harmonic transition-state theory on RPBE//rev-vdW-DF2 predicts that the loss of one Cl atom from adsorbed SiHCl3 to the Rh(111) surface, leaving SiHCl2* and Cl* (remark: it probably has a faster way to split) has a log10 of the backward rate constant in s⁻¹ (300 °C, per site at unit coverages) of -3.4 and a log10 of the reaction probability per collision from the gas (300 °C) of -14.3. harmonic transition-state theory on optB88-vdW//rev-vdW-DF2 gives surface decomposition of CH2CHCHCH2* to CH2CHCHCH* + H* on the Si termination of TiSi2(111) in the C54 phase (remark: the same calculation in rev-vdW-DF2 missed its lab check on barriers) a log10 of the forward rate constant in s⁻¹ (200 °C) of 3.1, a log10 of the forward rate constant in s⁻¹ (300 °C) of 4.8, a log10 of the forward rate constant in s⁻¹ (400 °C) of 6.0 and a log10 of the reaction probability per collision from the gas (300 °C) of -3.0. PBEsol at r2SCAN's lattice gives a pair made of a F substitutional on O and a missing Si atom (F_{O}–V_{Si}) in alpha-quartz silica (charge 0, C1 symmetry, local vibrational mode: the 2nd highest of 2, mainly a stretch of Si-F, in a phonon gap) (remark: its lab check passed, but had no case like this) a harmonic wavenumber of 942 cm-1. DFT (r2SCAN) gives an In atom (bonded to 5 O; 2.67 Å from the defect) at interstitial H (charge +1; as a hydroxyl; nearest metals Ga at 2.4 Å, In at 2.7 Å, In at 2.7 Å, Ga at 2.9 Å and Ga at 3.1 Å) in amorphous In-Ga-Zn oxide (In:Ga:Zn = 4:1:1) (remark: not checked against measurements; a learned potential made the glass; without the cell's charged background, about 0.2 eV higher per unit of positive charge; with the core hole its sign may differ) an initial-state In 1s binding-energy shift (relative to its element's mean in the defect-free film) of 0.50 eV and an initial-state In 1s binding-energy shift (relative to the same atom without the defect) of 0.37 eV. transition-state theory on rev-vdW-DF2//r2SCAN+rVV10 gives the reaction SiH2Cl2(g) → SiH2Cl* + Cl* (dissociative adsorption) at the two atoms of one dimer (bare Ge and bare Ge) on otherwise H-saturated Ge(001)(2×1) (2.56 nm² slab cell) (remark: r2SCAN+rVV10 missed its lab check on barriers) a log10 of the rate of crossing the barrier in s⁻¹ (from the gas at 1 Torr, per free site, 300 °C) of 0.1, a log10 of the rate of crossing the barrier in s⁻¹ (from the gas at 1 Torr, per free site, 400 °C) of 0.3, a log10 of the rate of crossing the barrier in s⁻¹ (from the gas at 1 Torr, per free site, 500 °C) of 0.5, a log10 of the rate constant of crossing the barrier in s⁻¹ (from the adsorbed state, 300 °C) of 7.8, a log10 of the rate constant of crossing the barrier in s⁻¹ (from the adsorbed state, 400 °C) of 8.3 and a log10 of the rate constant of crossing the barrier in s⁻¹ (from the adsorbed state, 500 °C) of 8.8. vdW-DF2 gives SiH3Cl on an initially clean (110) surface of NiAl (coverage 1.08 × 10¹⁴ cm⁻², molecular state) (remark: the same calculation in r2SCAN+rVV10 missed its lab check; partly dissociated, with a bond stretched by over 18%; at best metastable, as a reacted form is lower in r2SCAN+rVV10) an adsorption energy (negative if bound) of 0.11 eV. rev-vdW-DF2 predicts that CH3I on Si-terminated CoSi2(111) (remark: this method missed its lab check) has an adsorption energy (negative if bound) of -0.45 eV and a formation energy (against CH4(g), HI(g) and H2(g)) of 0.21 eV. ωB97M-V//r2SCAN+rVV10 predicts that the reaction N-H* + SiH3(nBu) → N-SiH2(nBu)* + H2 (SiH3(nBu) = butylsilane) on a-Si3N4 with 4.3 NH2/nm² and 4.3 NH/nm² (lateral cell area: 1.16 nm²) (remark: not checked against measurements; its edge-sharing tetrahedra may be unusually reactive; one patch of a glass that a learned potential made; the slab has a lower form) has a reaction energy (from the separated reactants to the adsorbed products) of -1.03 eV, a reaction energy (from the separated reactants to the separated products) of -0.95 eV and a desorption energy of the gaseous product of 0.08 eV.